First-principles data

formula  space group  functional  OH adsorption energy from a machine learning potential (structure relaxed with that potential, not DFT) [eV]
BaSnSb2 (1 0 1) surface  I4/mcm, no. 140  learned potential, on a structure that it relaxed and DFT didn't  -0.33